{"compound": "antipolar orthorhombic (Pbca) HfO2 with Pr on 6.25% of the cation sites and compensating vacancies on 1.56% of the O sites", "system": "stress-free, one quasi-random Hf30Pr2O63 cell", "method": "r2SCAN+rVV10", "average effective coordination number of Pr": 7.0, "average bond length of Pr [angstrom]": 2.377, "average effective coordination number of Hf": 6.6, "average bond length of Hf [angstrom]": 2.129, "average effective coordination number of O": 3.3, "average bond length of O [angstrom]": 2.134}